First-principles data

With PBE, we obtain for cubic perovskite AgMgF$_{3}$ (Pm$\bar{3}$m) a calculated minimum direct band gap of 2.673 eV.